Computed values

PBEsol ΔSCF on HSE06 geometries predicts that a Si atom (bonded to 3 Si at 2.35 to 2.37 Å; 0.0 Å from the defect's centre; 0.6 Å into the Si0.75Ge0.25 from the interface) at a Si dangling bond (backed by three Si, a centre of the Pb family) (charge -1; 0.6 Å into the Si0.75Ge0.25 from the interface) in a stack of SiO2 on Si0.75Ge0.25(110) strained to Si (remark: atoms' shifts narrowly missed their lab check; one small model of the interface; the frozen core made Si's shifts 12% too large in test molecules) has a Si 2p CLS vs. the mean BE in the defect-free Si<sub>0.75</sub>Ge<sub>0.25</sub> interior of -1.32 eV, a silicon 2p chemical shift excluding final-state screening, referred to the average photoemission line inside the Si<sub>0.75</sub>Ge<sub>0.25</sub> without the defect of -1.38 eV and a final-state contribution to the Si 2p binding-energy shift relative to the mean line inside defect-free Si<sub>0.75</sub>Ge<sub>0.25</sub> of 0.06 eV.
PBEsol ΔSCF on HSE06 geometries predicts that a Si atom (bonded to 3 N at 1.72 to 1.86 Å and 1 Si at 2.46 Å; 3.5 Å from the defect's centre; 0.3 Å into the amorphous Si3N4 from the interface) at interstitial H (charge +1; 0.4 Å into the Si from the interface) in a stack of (001)Si/Si<sub>3</sub>N<sub>4</sub> structure (remark: atoms' shifts narrowly missed their lab check; one small model of the interface; the frozen core made Si's shifts 12% too large in test molecules; includes this model's interface dipole) has a BE(Si 2p) − mean BE(Si 2p inside defect-free Si) of 2.01 eV, an initial-state term of the Si 2p XPS chemical shift, measured from the mean peak position within the Si layer of the defect-free model of 1.37 eV and a screening contribution to the Si 2p binding-energy shift with respect to the average inside the silicon without the defect of 0.64 eV.